Computed values

When the reaction [C3H7O]* + Ru(tmm)(CO)3 → [C3H7O]Ru(tmm)(CO)2* + CO (Ru(tmm)(CO)3 = tricarbonyl(trimethylenemethane)ruthenium) at a full inhibitor layer of isopropanol (bound by iPrOH → C3H7O* + ½ H2; 5.0 per nm²) on clean (100) surface of TiN (1.78 nm² cell, gas at 10 Pa) is calculated with transition-state theory on rev-vdW-DF2//r²SCAN+rVV10 (remark: not checked against measurements; from a constrained structure, not a true saddle; its electronic state is in doubt; the final products' energy is unknown; with estimated vibrations), the log10 of the site-normalized net reaction rate in s⁻¹ at 150 °C, with competing channels neglected is -72.0, the log10 of the site-normalized net reaction rate in s⁻¹ at 250 °C, with competing channels neglected is -58.7 and the log10 of the site-normalized net reaction rate in s⁻¹ at 350 °C, with competing channels neglected is -49.7.
When the reaction Ru(dmbd)(CO)3 → Ru(dmbd)(CO)2* + CO (Ru(dmbd)(CO)3 = tricarbonyl(2,3-dimethylbutadiene)ruthenium) on amorphous Al2O3 with a surface F density of 7.2 nm⁻² (1.11 nm² cell, gas at 10 Pa) is calculated with transition-state theory on ωB97M-V//r²SCAN+rVV10 (remark: not checked against measurements; one patch of a glass that a learned potential made; the slab has a lower form), the Arrhenius activation energy of the gaseous product's desorption step, 250 °C is 0.10 eV and the base-10 logarithm of the product desorption rate constant in s⁻¹ at 250 °C is 13.0.
When RuO4 adsorbed on bare Cu(100) (1.01 nm² cell) is calculated with transition-state theory on optB88-vdW//r²SCAN+rVV10 (remark: not checked against measurements), the activation energy of non-dissociative desorption at 250 °C (Arrhenius) is 2.70 eV, the common logarithm of k_des in s⁻¹ for the molecularly adsorbed species leaving intact at 150 °C is -16.1, the common logarithm of k_des in s⁻¹ for the molecularly adsorbed species leaving intact at 250 °C is -9.9, the common logarithm of k_des in s⁻¹ for the molecularly adsorbed species leaving intact at 350 °C is -5.8 and the common logarithm of k_des in s⁻¹ for the molecularly adsorbed species leaving intact at 450 °C is -2.8.
We ran rev-vdW-DF2//r²SCAN+rVV10 on (cyclopentadienyl)tris(dimethylamido)hafnium adsorbed on a full inhibitor layer of octylphosphonic acid (bound by OctPO3H2 + OH* → PC8H17O3* + H* + H2O; 5.0 per nm²), less one molecule per cell, on a-HfO2 with an OH site density of 6.7 sites/nm² (1.19 nm² cell) (remark: not checked against measurements; one patch of a glass that a learned potential made; the reference layer relaxed to a lower form) and found that its molecular ΔE_ads (negative for binding) is -0.72 eV.
When H2 adsorbed on Cu2O(100) with 5.6 bridging OH per nm² (a model of copper's native oxide), carrying the product of Ru(chd)(CO)3 → Ru(chd)(CO)2* + CO (1.43 nm² cell) is calculated with optB88-vdW//r²SCAN+rVV10 (remark: not checked against measurements), the molecular ΔE_ads (negative for binding) is -0.11 eV.
When the reaction Ru(PhEt)(Et-chd) → Ru(PhEt)* + Et-chd (Ru(PhEt)(Et-chd) = (1-ethyl-1,4-cyclohexadiene)(ethylbenzene)ruthenium) on amorphous SiO2 with 4.1 Si-CH3 per nm² (1.45 nm² cell, gas at 10 Pa) is calculated with transition-state theory on rev-vdW-DF2//r²SCAN+rVV10 (remark: this method missed its lab check on sticking probabilities; a lower path may exist; an upper limit; from a constrained structure, not a true saddle; may include the release of crowding strain; one patch of a glass that a learned potential made; the slab may have a lower form; with estimated vibrations), the Arrhenius activation energy of the reaction from the adsorbed state at 250 °C is 2.97 eV, the log10 of the first-order rate constant for reaction of the adsorbed species, in s⁻¹, at 250 °C is -18.1 and the log10 of the reaction probability per surface collision at 250 °C is -31.1.
When methoxo(methyl)bis(methylcyclopentadienyl)hafnium adsorbed on clean (111) surface of platinum (1.07 nm² cell) is calculated with transition-state theory on r²SCAN+rVV10 (remark: its electronic state is in doubt), the activation energy of non-dissociative desorption at 250 °C (Arrhenius) is 2.04 eV, the log10(A_des / s⁻¹) for molecular desorption at 250 °C is 19.1, the common logarithm of k_des in s⁻¹ for the molecularly adsorbed species leaving intact at 150 °C is -5.1, the common logarithm of k_des in s⁻¹ for the molecularly adsorbed species leaving intact at 250 °C is -0.5, the common logarithm of k_des in s⁻¹ for the molecularly adsorbed species leaving intact at 350 °C is 2.6 and the common logarithm of k_des in s⁻¹ for the molecularly adsorbed species leaving intact at 450 °C is 4.9.
We ran transition-state theory on ωB97M-V//r²SCAN+rVV10 on the reaction Ru(chd)(CO)2* + H2 → RuH(CO)2(chd·H)* (and then RuC8H10O2 leaves to the gas) on β-Si3N4(0001) with 6.0 OH and 6.0 NH per nm², carrying the product of Ru(chd)(CO)3 → Ru(chd)(CO)2* + CO (1.50 nm² cell, gas at 10 Pa) (remark: not checked against measurements; a higher saddle may lie on the way; a lower path may exist; an unconfirmed saddle; an upper limit; the adsorbed and transition states count from slightly different forms of the surface; the reference surface relaxed to a lower form; the saddle may be that of another motion; the slab has a lower form; with estimated vibrations) and found that its log10 of the site-normalized net reaction rate in s⁻¹ at 150 °C, with competing channels neglected is -8.1, its log10 of the site-normalized net reaction rate in s⁻¹ at 250 °C, with competing channels neglected is -5.9, its log10 of the site-normalized net reaction rate in s⁻¹ at 350 °C, with competing channels neglected is -4.5 and its log10 of the site-normalized net reaction rate in s⁻¹ at 450 °C, with competing channels neglected is -3.4.
When (cyclopentadienyl)indium adsorbed on a full inhibitor layer of aniline (bound by aniline → C6H6N* + ½ H2; 2.6 per nm²) on clean (110) surface of molybdenum (1.54 nm² cell, gas at 10 Pa) is calculated with transition-state theory on optB88-vdW//r²SCAN+rVV10 (remark: not checked against measurements; with estimated vibrations), the log10(equilibrium coverage) of the molecularly adsorbed species at 250 °C, as a fraction of sites and with reactions neglected is -6.9.
When MoCl5 adsorbed on a full inhibitor layer of (dimethylamino)trimethylsilane (bound by SiMe3(NMe2) → SiC3H9* + C2H6N*; 1.2 per nm²), less one molecule per cell, on tungsten (110) surface with an ordered (2×1) oxygen adlayer in three-fold hollows at half-monolayer coverage (1.70 nm² cell) is calculated with transition-state theory on r²SCAN+rVV10 (remark: not checked against measurements; with estimated vibrations), the activation energy of non-dissociative desorption at 400 °C (Arrhenius) is 3.61 eV, the log10(A_des / s⁻¹) for molecular desorption at 400 °C is 17.6, the common logarithm of k_des in s⁻¹ for the molecularly adsorbed species leaving intact at 250 °C is -17.2, the common logarithm of k_des in s⁻¹ for the molecularly adsorbed species leaving intact at 400 °C is -9.4 and the common logarithm of k_des in s⁻¹ for the molecularly adsorbed species leaving intact at 550 °C is -4.5.
We ran rev-vdW-DF2//r²SCAN+rVV10 on tricarbonyl(trimethylenemethane)ruthenium adsorbed on a full inhibitor layer of ethanol (bound by EtOH + OH* → C2H5O* + H2O; 3.4 per nm²) on amorphous MoO3 with 4.1 OH/nm² (model of the native oxide on Mo) (1.46 nm² cell) (remark: not checked against measurements; one patch of a glass that a learned potential made) and found that its molecular ΔE_ads (negative for binding) is -0.57 eV.
When the reaction O-[C5H13O2Si]* + MoCl5 → O-MoCl4* + [C5H13O2Si]Cl* at a full inhibitor layer of trimethoxy(propyl)silane (bound by Si(nPr)(OMe)3 + H* → SiC5H13O2* + CH4O; 2.3 per nm²), less one molecule per cell, on hydroxylated m-ZrO2(-111) with 4.5 bridging OH/nm² (1.33 nm² cell) is calculated with r²SCAN+rVV10 (remark: not checked against measurements; an unconfirmed saddle; other bonds change too), the saddle-point energy relative to the isolated reactants is -0.78 eV and the barrier height measured from the adsorbed state is 0.83 eV.